First-principles data

LuFeC in P4<sub>2</sub>/mmc, No. 131
functional: r²SCAN
site magnetic moment (max.): 1.95 μ_B
magnetization: 0.00 T
spin polarization ratio at the Fermi energy (absolute value): 0.00 %
energy by which FM order is favored over the best competing order: -204 meV per magnetic atom

Bi2CoSnO6 in C2/c
functional: r2SCAN+U+rVV10
site magnetic moment (max.): 2.62 μ_B
magnetization: 0.00 T
energy by which FM order is favored over the best competing order: -4 meV per magnetic atom